| Crystal | Symmetry | Method | Result |
|---|---|---|---|
| Fe1 Ga2 Ru4 Zn1 | P4/mmm | r2SCAN | formation energy -0.18 eV per atom |
| Ca1 Hf1 N4 Zr2 | Imma | r2SCAN | absorption of a small sphere in water (400 to 700 nm) 36 μm²/μm³; absorption of a small sphere in water (700 to 1350 nm) 7.8 μm²/μm³ |
| Hf1 Ir3 Lu2 | P4/mmm | r2SCAN | states at the Fermi level per eV per atom of its element (Lu 5d) 0.17; states at the Fermi level per eV per atom of its element (Lu 4f) 0.002; states at the Fermi level per eV per atom of its element (Hf 5d) 0.33; states at the Fermi level per eV per atom of its element (Ir 5d) 0.37 |
| Pt3 Si5 Y2 | Ibam | r2SCAN | mean Bader charge (Y) 1.76 e; mean Bader charge (Pt) -1.97 e; mean Bader charge (Si) 0.48 e |
| Li3 Sc3 Se8 Zr1 | R-3m | r2SCAN shifted to the HSE06 gap | computed onset above band gap 0.23 eV; onset of direct absorption at 10 per μm 2.63 eV; direct absorption at 589 nm 1.8 per μm; efficiency of an ideal solar cell 0.5 μm thick by direct absorption 22.3 % |
| Cs2 Np1 O12 Pa3 | R-3m | r2SCAN | electron density of states mass 33 m_e; effective density of conduction states at 300 K 4.8e+21 per cm³; distance to the next conduction band 0.86 eV; hole mass 2.2 m_e; hole density of states mass 2.1 m_e; effective density of valence states at 300 K 7.4e+19 per cm³ |
| Cl4 Cr1 Na2 | P2_1/c | r2SCAN+U | electron mass (at 20° from [101]) 2.7 m_e; electron mass (along b) 2.8 m_e; electron mass (at 11° from [10−1]) 48 m_e |
| Sc8SiTe4Se3 | R-3m | r2SCAN | plasma frequency 2.93 eV; rms Fermi velocity 3.92 ×10⁵ m/s; resistivity times mean free path 24.0 ×10⁻¹⁶ Ω m²; lowest plasma frequency 2.13 eV; highest plasma frequency 3.25 eV; resistivity times mean free path along best axis 19.6 ×10⁻¹⁶ Ω m² |
| Mg2 Pd1 Zn5 | I4/mmm | r2SCAN | bulk modulus 86 GPa |
| Ti4Nb4Rh | I4/mmm | r2SCAN | resistivity times mean free path along worst axis 14.9 ×10⁻¹⁶ Ω m² |
| Cd1 In1 Li6 | Amm2 | r2SCAN | nearest neighbours (Li–Li) 2.71 Å; nearest neighbours (Li–Cd) 2.82 Å; nearest neighbours (Li–In) 2.84 Å |
| Ba2 Ca1 Cl2 O2 | I4/mmm | r2SCAN | hole mass (in the ab plane) 1.0 m_e |
| Se4 Si1 Sn1 | P-42c | r2SCAN+SOC | valence spin splitting 30 meV; conduction spin splitting 0.00 meV |
| Cl2 F2 K1 Rb1 | I4mm | HSE06 | computed least direct gap 4.56 eV; computed band gap with spin-orbit coupling 4.48 eV |
| Sc11 Si10 | I4/mmm | r2SCAN | volume 18.4 Å³ per atom |
| Al1 Sb3 Zr2 | P-4m2 | r2SCAN | electrons per atom (filled shells, Zr 4d) 3.2; band centre from the Fermi level (filled shells, Zr 4d) -1.97 eV; electrons per atom (filled shells, Al 3p) 2.2; electrons per atom (filled shells, Sb 5s) 1.5; band centre from the Fermi level (filled shells, Sb 5s) -9.44 eV; electrons per atom (filled shells, Sb 5p) 3.5 |
| Na1 O2 Sb1 | C2/c | r2SCAN | hole mass (at 4° from c) 0.62 m_e; hole mass (along b) 2.6 m_e; hole mass (at 4° from the normal to the bc plane) 3.1 m_e |
| F6 In1 Ru1 | R-3 | r2SCAN | field gradient Vzz (In) -1.08 ×10²¹ V/m²; field gradient's asymmetry (In) 0.00; quadrupole coupling size (In) 20.1 MHz; highest NQR line (In) 3.35 MHz; field gradient Vzz (Ru) 20.6 ×10²¹ V/m²; field gradient's asymmetry (Ru) 0.00 |
| In2 Mg1 Pd1 | Cmcm | r2SCAN | states at the Fermi level 0.29 per eV per atom |
| Nb1 O4 V1 | C2/c | r2SCAN+U | bulk over shear modulus 4.23; longitudinal sound speed 6.51 km/s; transverse sound speed 2.76 km/s; mean sound speed 3.12 km/s; Debye temperature 428 K; minimum lattice thermal conductivity 1.4 W/(m K) |
| Ba3Au4Sb2 | C2/m | r2SCAN+rVV10 | mean interband ε2 from 800 to 2500 nm 9.1 |
| C10H20O2Si | P-1 | r2SCAN+SOC | valence spin splitting 0.00 meV; valence spin splitting coefficient α 0.00 eV Å; conduction spin splitting 0.00 meV; conduction spin splitting coefficient α 0.00 eV Å |
| Cu1 In2 Ir1 | Amm2 | r2SCAN | electrons per atom (filled shells, In 5p) 2.1; band centre from the Fermi level (filled shells, In 5p) -3.99 eV |
| Au1 Ge3 La5 | P-62m | r2SCAN | magnetisation 0.078 T; spin polarisation at Fermi level 25 % |